First-principles data

Within PBEsol on HSE06 geometries, a pair made of a H interstitial defect and a H interstitial defect in cubic magnesium oxide (Fm-3m, #225) (charge +1, spin 1/2, about D2h symmetry, nucleus: H with 1 O at 1.11 Å, 1 H at 1.27 Å and 2 Mg at 1.91 Å, part of the defect, 1.11 Å from the atom with the most spin, mean of 2 alike) (remark: this charge is never the stable one) is found to have an A_iso(¹H) of 146 MHz, a ¹H anisotropic hyperfine constant b (A∥ = a + 2b) of 38.3 MHz and an atomic spin population (Voronoi partitioning) of 0.198 electrons.
Within HSE06, N on O's site next to interstitial H in monoclinic HfO2 (P21/c) (charge +1, spin 1/2, on the O site with 3 Hf at a mean 2.08 Å, about C1 symmetry, nucleus: H with 1 N at 1.03 Å and 1 Hf at 2.47 Å, part of the defect, 1.03 Å from the atom with the most spin) (remark: this charge is never the stable one) is found to have an A_iso(¹H) of -46.1 MHz, a ¹H anisotropic hyperfine constant b (A∥ = a + 2b) of 25.0 MHz, an atomic spin population (Voronoi partitioning) of 0.041 electrons, a s-projected spin magnetization within the atom's PAW sphere of -0.011 electrons and an integrated p spin density inside the atomic PAW sphere of 0.006 electrons.